Simulation summary

With RPBE ΔSCF on r2SCAN+rVV10 geometries, we obtain for a surface Pt atom (bonded to 9 Pt, and to C and W of the adsorbate; 0.2 Å above the adsorbate-free surface's top heavy atom) beside the adsorbed product of the step W(CO)5* → W(CO)4* + CO* (earlier: W(CO)6 dissociates at its bond to CO) on bare Pt(111) (coverage 0.94 per nm²) (remark: its lab check passed, but had no case like this; the program warned about the relaxation's electronic state; the product may have lower forms) an E$_B$(Pt 4f7/2) (E$_F$ = 0, calibrated to one experimental line) of 71.09 eV and a ΔBE(Pt 4f7/2) vs. the substrate peak of 0.02 eV.